First-principles data

Task: estimate the B3LYP-D4/C-PCM with no outer waters result for the water-solvated [Co(H2P2O7)(H2O)4] complex (octahedral, quartet, ligand bound by 2 phosphoryl O, protonated at phosphoryl O ×2; ligand, in any protonation state: pyrophosphate).
Answer: shortest bond length from Co to the ligand's phosphoryl O 2.091 Å, longest bond length from Co to the ligand's phosphoryl O 2.101 Å, d_min(Co–OH2) 2.120 Å and largest Co–Ow bond distance 2.153 Å